Computed values

1. CH₂NC(ads) → CH₂(ads) + CN(ads) on η2-phase CuAl(001), Al/Cu-terminated, Miller indices referred to axes b < c < a: rev-vdW-DF2 stretched N-C bond length in the TS geometry (bond breaking) 2.19 Å, rigid-slab imaginary frequency at the first-order saddle point, given as a positive number 320 cm^-1, q_ads(TS), net Bader charge -1.77 e, zero-point energy correction to the forward activation energy -0.13 eV